Calculated properties

| compound | symmetry | theory | result |
|---|---|---|---|
| Ba2Pt | Fm-3m | r2SCAN meta-GGA | states at Fermi level with spin-orbit coupling 0.60 per eV per atom |
| Ta6Cu8Be15 | Fm-3m | r2SCAN meta-GGA | states at Fermi level with spin-orbit coupling 0.18 per eV per atom; cohesive energy with spin-orbit coupling 4.83 eV/atom |
| CuTeSe₂ | Cm, No. 8 | r2SCAN+rVV10 | states at Fermi level with spin-orbit coupling 0.24 per eV per atom |
| Hf₂Rh₃Pd₃ | Pmmm, No. 47 | r2SCAN meta-GGA | states at Fermi level with spin-orbit coupling 0.77 per eV per atom |